{"compound": "Al2VO5", "space_group": "Cmcm", "system": "start: r²SCAN+U", "method": "spin-polarised G₀W₀@r²SCAN+U", "r²SCAN+U-based G₀W₀ offset of the lowest unoccupied d level above the conduction band edge [eV]": 0.00}
{"compound": "SrNi4O8 (strontium nickel oxide)", "space_group": "R-3m", "system": "start: r²SCAN+U", "method": "spin-polarised G₀W₀@r²SCAN+U", "r²SCAN+U-based G₀W₀ offset of the lowest unoccupied d level above the conduction band edge [eV]": 0.00}
{"compound": "In3VO6 (indium vanadium oxide)", "space_group": "R-3", "system": "start: r²SCAN+U", "method": "spin-polarised G₀W₀@r²SCAN+U", "r²SCAN+U-based G₀W₀ offset of the lowest unoccupied d level above the conduction band edge [eV]": 1.34}